Zn4O2NF [I-4] / r²SCAN / net magnetic moment μ: 0.00 μB per atom